First-principles data

Task: estimate the DFT (r2SCAN) result for AgO₂Pd [Pmmm] (+2% biaxial strain in the (001) plane).
Answer: volume 13.9 Å³ per atom